At the DFT-r2SCAN level, an As–F defect pair (As_N–Fᵢ) in GaN (gallium nitride) (charge -1, atom: Ga with 1 F at 1.87 Å, 3 N at 2.00 to 2.02 Å and 1 As at 2.24 Å, 1.9 Å from the defect) shows a Bader charge of Ga (ground state) of 1.52 e and a change in the Bader charge of Ga (from the perfect crystal) of -0.09 e.
At the DFT-r2SCAN level, a missing As atom (v_As) in GaAs (gallium arsenide) (net charge +1 e) (remark: the vacancy's electrons may be shared out unevenly) shows a Bader charge of Ga (mean over 2 atoms 2.0 Å from the defect's centre) of 0.43 e, a Bader charge of Ga (one atom 2.8 Å from the defect's centre) of 0.59 e, a Bader charge of Ga (one atom 2.9 Å from the defect's centre) of 0.61 e, a Bader charge of As (mean over 2 atoms 3.8 Å from the defect's centre) of -0.64 e, a Bader charge of As (mean over 2 atoms 3.9 Å from the defect's centre) of -0.65 e and a Bader charge of As (mean over 6 atoms 4.0 Å from the defect's centre) of -0.66 e.